1. CHf<sub>2</sub>O<sub>2</sub> (space group P-3m1): r²SCAN+rVV10 mass per unit volume 11.50 g cm⁻³, energy above the convex hull of competing phases 161 meV atom⁻¹, cohesive energy of the solid 7.96 eV atom⁻¹
2. LaLuO3 (space group R-3c): DFT-HSE06 atomic volume 15 A^3/atom
3. YNiSi (space group P-6m2): DFT-r2SCAN magnetic moment per atom 0.0 μB per atom
4. AuBa<sub>2</sub>Tl (space group Cmcm): DFT-r2SCAN mass per unit volume 8.18 g cm⁻³, cohesive energy of the solid 2.94 eV atom⁻¹, density of states at the Fermi energy 0.786 per eV per atom
5. In<sub>2</sub>MgS<sub>4</sub> (space group P3m1): DFT-r2SCAN mass per unit volume 3.73 g cm⁻³, energy above the convex hull of competing phases 79 meV atom⁻¹, cohesive energy of the solid 3.58 eV atom⁻¹ [expt.: In2MgS4 (spinel, Fd-3m): density 4.132 g/cm³ (X-ray density)]
6. Al<sub>2</sub>EuIr (space group Cmcm): the free ion's multiplets effective magnetic moment of the free f ion at 300 K 7.9 μ_B
7. Se<sub>2</sub>Y (space group P4/nmm): DFT-PBE K<sub>0</sub> 76 GPa
8. Na<sub>4</sub>Ni<sub>3</sub>O<sub>8</sub>Te (space group R-3m): DFT-r2SCAN (remark: the magnetic order is undecided) largest site-resolved magnetic moment 1.63 μ_B, magnetic polarization J 0.00 T, E(lowest non-FM order) − E(FM) -0.4 meV per magnetic atom